We ran HSE06 on a (10-10) surface slab of Ba₅Ca (about 13 Å thick ({11-20} on the underlying hexagonal axes), with La for the outermost Ba) (remark: doubtful: this k-mesh is coarse for a metal) and found that its work function is 2.7 eV.